Simulation summary

A (001)-oriented surface of PtSnS [P213] (12.2 Å film) was studied in LAK, where its conduction band minimum below the vacuum level equals 4.4 eV.
A sheet of ordered FeS0.5Se0.5 [P4mm] (2 layers) was studied in rev-vdW-DF2 (remark: doubtful), where its cleaving energy equals 0.4 J m⁻².
Within PBEsol, Mn2NiPd3Ge3 [Amm2] is found to have a net spin moment of 0.8 Bohr magnetons per atom.
Within r2SCAN, a (001) film of MgCuAl2 (about 14 Å thick, with Cd for the outermost Al) is found to have a calculated band-gap energy of 0.0 eV.